Calculated properties

* Ca2AlSi in Amm2: r²SCAN PDOS(EF) of calcium 3d orbitals per eV per atom of Ca 0.26, PDOS(EF) of aluminum 3p orbitals per eV per atom of Al 0.38, PDOS(EF) of silicon 3p orbitals per eV per atom of Si 0.20